{"compound": "ReRu₃", "space_group": "P6₃/mmc, #194", "method": "PBEsol", "density of states N(E) averaged over approximately EF ± 0.2 eV [states/eV per atom]": 0.720}
{"compound": "Sc2AlN3", "space_group": "C2/m", "system": "(001) surface, 5.9 Å film", "method": "PBE", "conduction band minimum below the vacuum level [eV]": 1.66}